When HfZrO4 (P2_1/c) (+1.12% shear strain between [001] and [010]) is calculated with DFT-PBE, the calculated E_g (direct) is 3.733 eV.